| Compound | Symmetry | Case | Method | Remark | Result |
|---|---|---|---|---|---|
| ordered Hf0.5Zr0.5O2 | Pc | F substituting for O, ordered alloy, lowest-energy configuration for each charge state | HSE06 hybrid DFT | the supercell may bias an open shell's anisotropy; not checked against measurements | algebraically smallest eigenvalue of Pij, the elastic dipole tensor, in the 0 charge state (positive if the crystal expands) 0.7 eV; second-largest principal component of the elastic dipole tensor for charge state 0 (positive if the defect expands the lattice) 3.2 eV; highest principal component of the elastic dipole tensor, P_max (charge state 0, positive for expansion of the host) 8.2 eV |
| HfO2 | Pca21 | interstitial Br, in the lowest form on its migration path | DFT (PBEsol) | a rival form or path lies close; not checked against measurements | minimum principal component of the elastic dipole tensor, charge state +1, Fermi level at the valence band maximum (positive for expansion) 14.6 eV; elastic dipole tensor, middle principal component, q = +1, EF at VBM, positive if the defect expands the lattice 27.6 eV; most positive principal value of the elastic dipole tensor for charge state +1, Fermi level pinned at the VBM (positive for an expansive defect) 31.8 eV |
| diamond cubic Si | Fd-3m | substitutional Y, minimum-energy configuration at every charge state | HSE06 hybrid DFT | - | minimum principal component of the elastic dipole tensor, charge state -1, Fermi level at the valence band maximum (positive for expansion) 4.2 eV; elastic dipole tensor, middle principal component, q = -1, EF at VBM, positive if the defect expands the lattice 6.6 eV; most positive principal value of the elastic dipole tensor for charge state -1, Fermi level pinned at the VBM (positive for an expansive defect) 6.6 eV |
| wurtzite ZnO | P63mc | Zn vacancy defect neighboring N substituting for O, minimum-energy configuration at every charge state | r2SCAN meta-GGA | not checked against measurements | minimum principal component of the elastic dipole tensor, charge state +1, Fermi level at the valence band maximum (positive for expansion) 10.5 eV; elastic dipole tensor, middle principal component, q = +1, EF at VBM, positive if the defect expands the lattice 11.6 eV; most positive principal value of the elastic dipole tensor for charge state +1, Fermi level pinned at the VBM (positive for an expansive defect) 13.4 eV |
| 4H-SiC | - | interstitial H neighboring Cl substituting for C, minimum-energy configuration at every charge state | DD-r²SCAN | not checked against measurements | algebraically smallest eigenvalue of Pij, the elastic dipole tensor, in the 0 charge state (positive if the crystal expands) 20.0 eV; second-largest principal component of the elastic dipole tensor for charge state 0 (positive if the defect expands the lattice) 20.5 eV; highest principal component of the elastic dipole tensor, P_max (charge state 0, positive for expansion of the host) 25.4 eV |
| zinc-blende GaAs | - | interstitial H neighboring an As antisite on the Ga site, minimum-energy configuration at every charge state | r2SCAN meta-GGA | - | minimum principal component of the elastic dipole tensor, charge state +1, Fermi level at the valence band maximum (positive for expansion) 3.3 eV; elastic dipole tensor, middle principal component, q = +1, EF at VBM, positive if the defect expands the lattice 3.3 eV; most positive principal value of the elastic dipole tensor for charge state +1, Fermi level pinned at the VBM (positive for an expansive defect) 10.8 eV |
| face-centered cubic Ir | - | vacancy neighboring substitutional Mn, ground-state configuration along the migration path | r2SCAN meta-GGA | a rival form or path lies close; the same calculation in PBEsol missed its lab check | algebraically smallest eigenvalue of Pij, the elastic dipole tensor (positive if the crystal expands) -14.2 eV; intermediate eigenvalue of the elastic dipole tensor (positive for lattice expansion) -14.0 eV; largest eigenvalue of the defect force-dipole tensor (positive when the defect expands the lattice) -13.2 eV |
| α-GaN | - | interstitial Pt, minimum-energy configuration at every charge state | HSE06 hybrid DFT | not checked against measurements | minimum principal component of the elastic dipole tensor, charge state +2, Fermi level at the valence band maximum (positive for expansion) 25.8 eV; elastic dipole tensor, middle principal component, q = +2, EF at VBM, positive if the defect expands the lattice 28.3 eV; most positive principal value of the elastic dipole tensor for charge state +2, Fermi level pinned at the VBM (positive for an expansive defect) 31.8 eV |
| α-quartz SiO2 | P3221 | Ir substituting for Si, minimum-energy configuration at every charge state | HSE06 hybrid DFT | not checked against measurements | minimum principal component of the elastic dipole tensor, charge state +1, Fermi level at the valence band maximum (positive for expansion) -5.0 eV; elastic dipole tensor, middle principal component, q = +1, EF at VBM, positive if the defect expands the lattice 1.8 eV; most positive principal value of the elastic dipole tensor for charge state +1, Fermi level pinned at the VBM (positive for an expansive defect) 2.9 eV |
| theta-CuAl2 | - | Fe substituting for Cu | RPBE | not checked against measurements | algebraically smallest eigenvalue of Pij, the elastic dipole tensor (positive if the crystal expands) -3.6 eV; intermediate eigenvalue of the elastic dipole tensor (positive for lattice expansion) -1.2 eV; largest eigenvalue of the defect force-dipole tensor (positive when the defect expands the lattice) -1.2 eV |
| beta-Ga2O3 | C2/m | Al substituting for Ga, minimum-energy configuration at every charge state | r2SCAN meta-GGA | not checked against measurements | algebraically smallest eigenvalue of Pij, the elastic dipole tensor, in the 0 charge state (positive if the crystal expands) -4.4 eV; second-largest principal component of the elastic dipole tensor for charge state 0 (positive if the defect expands the lattice) -3.9 eV; highest principal component of the elastic dipole tensor, P_max (charge state 0, positive for expansion of the host) -3.3 eV |
| anatase TiO2 | I41/amd | Al on Ti's site next to N on O's site, in its lowest form at each charge | HSE06 hybrid DFT | the pair may not be bound; not checked against measurements | minimum principal component of the elastic dipole tensor, charge state -2, Fermi level at the valence band maximum (positive for expansion) -3.6 eV; elastic dipole tensor, middle principal component, q = -2, EF at VBM, positive if the defect expands the lattice 2.0 eV; most positive principal value of the elastic dipole tensor for charge state -2, Fermi level pinned at the VBM (positive for an expansive defect) 5.5 eV |